Calculations on a neutral Ga vacancy (next to 4 As) in Ga4As3Sb (space group Pmm2) (32-atom cell, from the pure elements) with MACE-MPA-0+D3(BJ) (machine-learned potential) yield a defect formation energy of 1.97 eV.
With PET-OMat-S (machine-learned potential), we obtain for gallium substituting for indium (Ga_In) in double perovskite Ba2InSbO6 (1-in-4 replacement) a substitution energy of -0.02 eV.
Calculations on MgS (space group P42/mnm) with r²SCAN yield a shear modulus (Hill average) of 14.91 GPa, a Young's modulus (Hill average) of 41.06 GPa, an elastic constant C11 of 59.82 GPa, an elastic constant C12 of 49.11 GPa, an elastic constant C13 of 49.19 GPa and an elastic constant C33 of 101.6 GPa.
Calculations on neutral interstitial carbon (C_i) in cubic Cs2LiCoC6N6 (space group Fm-3m, No. 225) (32 atoms per supercell) with r²SCAN (remark: doubtful: two programs disagree under PBEsol) yield a largest spin moment on one atom of 1.460 μB.
With GGA-PBEsol, we obtain for triclinic Fe-Pd-Ni-Pt compound FePdNi2Pt (space group P1, No. 1) a net moment of 0.97 μB per atom.
With HSE, we obtain for the (001) surface of orthorhombic TiGe (titanium germanide) (space group Cmcm, No. 63) (5.5 Å thick film) a calculated band gap of 0.00 eV.
Calculations on a neutral zirconium-on-silicon antisite defect (Zr_Si) in hexagonal Zr3MnAl3Si2 (zirconium manganese aluminum silicide) (space group P-62m, No. 189) (27 atoms per supercell) with r²SCAN+rVV10 yield a density of states within about 0.4 eV of the Fermi level of 0.527 states/eV per atom.
Calculations on the (10-10) surface of trigonal Mg-Sc-Pd compound Mg2Sc3Pd4 (space group P-3m1, No. 164) (7.9 Å thick film) with r²SCAN+SOC yield a work function of 3.56 eV.